We ran SCAN+rVV10 on the trigonal InB₂P₂As(112̄0) surface [#156] (7.0 Å film) and found that its electron affinity (EA) is 4.5 eV. When K substituting for Ca in Ca4Bi6O13 [Pm] (1 in 8) is calculated with DFT-r2SCAN, the total spin magnetic moment of the cell is 1 Bohr magnetons and the maximum atom-resolved spin moment is 0.229 Bohr magnetons. We ran vdW-DF-cx on orthorhombic Co₄In₃Sn₄Pb [#38] (remark: doubtful: it includes the strain energy of another functional's geometry) and found that its ΔH_mix relative to CoInSn (P4/mbm) and CoSnPb (P4/mbm) is -3.548 meV/atom. When the hexagonal Mn₂Ge(101̄0) surface [#194] (10.7 Å film) is calculated with HISS (remark: doubtful), the work function is 4.1 eV. We ran DFT (LDA) on Ca2SCl2 [R-3m] and found that its calculated E_gap is 3.6 eV. When the trigonal BaSn₂Te₃(112̄0) surface [#164] (9.2 Å film) is calculated with DFT-HSE06, the IP is 4.3 eV. We ran rev-vdW-DF2 on rhombohedral SnAsSe₃ [#160] and found that its atomic volume is 25 Å3/atom. When cubic Cr₃PdN [#221] is calculated with DFT (LDA) (remark: not the ground state; doubtful), the electronic density of states near the Fermi level (within about 0.4 eV) is 1.256 states/eV per atom. We ran DFT-PBEsol on Te replacing Sb in orthorhombic In₃GaAs₂Sb₂ [#25] (1 in 8) and found that its calculated E_LUMO − E_HOMO is 0.000 eV. We ran rev-vdW-DF2 on rhombohedral Ge₃NO₄F₃ [#146] and found that its 50th-percentile optical transition energy is 6.784 eV. When monoclinic Zn₂Si₂P₃As [#5] is calculated with DFT-r2SCAN, the calculated maximum bandgap in the neighbourhood of the Fermi energy is 1.487 eV and the calculated E_LUMO − E_HOMO is 1.487 eV. When orthorhombic CaNi₂O₅ [#59] is calculated with r²SCAN+rVV10 (remark: doubtful: it includes the strain energy of another functional's geometry), the heat of formation is -1.4 eV/atom. When a neutral Hg antisite on the Ca site in hexagonal CaHg₂ [#191] (36-atom cell) is calculated with DFT-PBEsol, the electronic density of states near the Fermi level (within about 0.4 eV) is 0.472 states/eV per atom. When Si replacing Bi (site 2 of 3) in monoclinic Bi₃InSe₆ [#8] (1 in 9) is calculated with DFT (LDA) (remark: doubtful: it includes the strain energy of another functional's geometry), the substitution energy E_sub is 0.9 eV. We ran DFT-r2SCAN on monoclinic Rh₈Pt₃ [#12] and found that its lattice parameter a is 8.576 Å, its unit-cell edge length b is 3.839 Å and its length of lattice vector c is 9.795 Å. We ran DFT-PBEsol on tetragonal MgLa₃Al₂ [#123] and found that its heat of formation is -0.3 eV/atom. When a neutral Ru antisite on the Ni site in tetragonal RuNi₄Al₅ [#83] (30-atom cell, from the pure elements) is calculated with DFT-r2SCAN, the energy of formation is -0.2 eV. When orthorhombic HfFeB₄ [#65] is calculated with HSEsol, the electronic density of states near the Fermi level (within about 0.4 eV) is 0.223 states/eV per atom. When a neutral Cu antisite on the Zn site in monoclinic Cu₃Zn [#12] (32-atom cell, Zn-rich) is calculated with DFT-r2SCAN, the energy of formation is 0.4 eV. We ran DFT-r2SCAN on a neutral vacant W site in tetragonal WRh₆Sn [#123] (32-atom cell) and found that its electronic density of states near the Fermi level (within about 0.4 eV) is 0.819 states/eV per atom. We ran PBEsol+DMFT on a neutral vacant Fe site in tetragonal FeCoPtNi₅ [#123] (32-atom cell) and found that its maximum long-time d-shell magnetic moment in the paramagnetic phase is 2.514 Bohr magnetons and its highest instantaneous on-site magnetic moment of the d electrons is 2.748 Bohr magnetons. When tetragonal CdHgGeSe₄ [#82] is calculated with DFT-HSE06, the lattice parameter a is 8.134 Å, the unit-cell edge length b is 11.58 Å, the length of lattice vector c is 5.752 Å, the density ρ is 6.081 g/cm3, the average nearest-neighbor distance is 2.463 Å and the average bond length from Ge to its 4 closest atoms is 2.376 Å. When a neutral H interstitial defect in delafossite YbAgO₂ (28-atom cell, from the pure elements) is calculated with DFT-r2SCAN (remark: doubtful), the energy of formation is -0.6 eV. When Sb replacing Te (next to 3 W) in orthorhombic WMoSe₂Te₂ [#25] (1 in 8) is calculated with DFT (LDA) (remark: doubtful: it includes the strain energy of another functional's geometry), the substitution energy E_sub is 1.3 eV. When the trigonal BaCuTeO₆(112̄0) surface [#149] (10.3 Å film) is calculated with SG4, the IP is 6.5 eV. When hexagonal Ti₆CoGa₂ [#189] is calculated with PET-OMat-S (machine-learned potential), the elastic tensor component C44 is 66.28 GPa and the ν_VRH is 0.285. When the tetragonal NbSiSb(100) surface [#129] (9.1 Å film) is calculated with DFT-PBEsol, the surface energy is 1.9 J m-2. When Se replacing Nb in zeta-Nb₂O₅ (1 in 8) is calculated with r²SCAN+D3(BJ), the total spin magnetic moment of the cell is 1 Bohr magnetons and the maximum atom-resolved spin moment is 0.152 Bohr magnetons. We ran LAK on tetragonal Hf₂TiNi [#123] and found that its electronic density of states near the Fermi level (within about 0.4 eV) is 1.065 states/eV per atom. We ran B3LYP on rhombohedral AgNCO [#148] and found that its calculated maximum bandgap in the neighbourhood of the Fermi energy is 4.487 eV and its calculated E_LUMO − E_HOMO is 4.487 eV. We ran DFT-r2SCAN on the rhombohedral Sc₂Pd₂Sn(0001) surface [#166] (4.9 Å film) and found that its electronic density of states near the Fermi level (within about 0.2 eV) is 0.804 states/eV per atom. When the hexagonal RbNiBr₃(101̄0) surface [#194] (18.8 Å film) is calculated with DFT-PBEsol (remark: not the ground state), the surface energy is 0.1 J m-2.